## monoclinic TlGaSe2 (space group C2/c, monoclinic), HSE06-optimized structure
HSE06 with spin-orbit coupling results
calculated smallest direct gap: 1.99 eV